First-principles data

the aqueous cleavage of the In-P bond of InCl2(H2O)-PH2 (a cluster model of InP) by OH⁻ (3 further explicit waters, etchant at 1 mol/L, hydrolysis) was studied in ωB97M-V/C-PCM//B3LYP-D4 (remark: this method missed its lab check; includes the metal's uptake of water; the metal may hold too few waters), where its ΔG of the product complex vs. separated reactants (25 °C) equals -44.8 kJ/mol.
a Sb adatom on Rh(110) was studied in PBEsol, where its energy change on swapping places with a surface atom equals 0.869 eV.
Within PBE0-D3(BJ)//ωB97X-D3(BJ), the gas-phase dissociative electron attachment e⁻ + TeCl(NEt2) → Te(NEt2) + Cl⁻ (remark: not checked against measurements) is found to have a thermochemical threshold E$_{th}$(0 K) of -0.77 eV.
Within PBEsol, amorphous Ti60Al15O25 (melt-quenched) (remark: a learned potential made the glass) is found to have a g(E$_F$) of 0.77 states/(eV atom).